Crystal & Space group & Functional & Result \\
\hline
Ni3AlGe & P-1 & r2SCAN & interband contribution to ε$_{2}$ at 0.5 eV 70; interband contribution to ε$_{2}$ at 0.75 eV 63; interband contribution to ε$_{2}$ at 1 eV 36; interband contribution to ε$_{2}$ at 1.25 eV 27; interband contribution to ε$_{2}$ at 1.5 eV 23; interband contribution to ε$_{2}$ at 2 eV 16 \\
GaCu$_{4}$Ca$_{2}$Ge$_{3}$ & P-4m2 & r2SCAN & interband contribution to ε$_{2}$ at 3 eV 7.5; interband contribution to ε$_{2}$ at 5 eV 7.5 \\
AuPd$_{2}$Ti$_{2}$ & Cmcm & r2SCAN & interband contribution to ε$_{2}$ at 3 eV 16; interband contribution to ε$_{2}$ at 5 eV 9.0 \\
Ga$_{3}$Rh$_{4}$MgLa$_{2}$ & P-4m2 & r2SCAN & interband contribution to ε$_{2}$ at 3 eV 13; interband contribution to ε$_{2}$ at 5 eV 5.4 \\
BiInPd$_{6}$Ba$_{2}$ & C2/m & r2SCAN & interband contribution to ε$_{2}$ at 0.5 eV 36; interband contribution to ε$_{2}$ at 0.75 eV 32; interband contribution to ε$_{2}$ at 1 eV 28; interband contribution to ε$_{2}$ at 1.25 eV 19; interband contribution to ε$_{2}$ at 1.5 eV 20; interband contribution to ε$_{2}$ at 2 eV 20 \\
In$_{4}$Pt$_{4}$Y & P6$_{3}$/mmc & r2SCAN & interband contribution to ε$_{2}$ at 0.5 eV 54; interband contribution to ε$_{2}$ at 0.75 eV 36; interband contribution to ε$_{2}$ at 1 eV 26; interband contribution to ε$_{2}$ at 1.25 eV 17; interband contribution to ε$_{2}$ at 1.5 eV 18; interband contribution to ε$_{2}$ at 2 eV 16 \\
Zn$_{4}$Ir$_{2}$La & P4$_{2}$/mnm & r2SCAN & interband contribution to ε$_{2}$ at 3 eV 15; interband contribution to ε$_{2}$ at 5 eV 7.3 \\
PdY$_{6}$Se$_{3}$S$_{2}$ & C2/m & r2SCAN & interband contribution to ε$_{2}$ at 3 eV 3.8; interband contribution to ε$_{2}$ at 5 eV 5.8 \\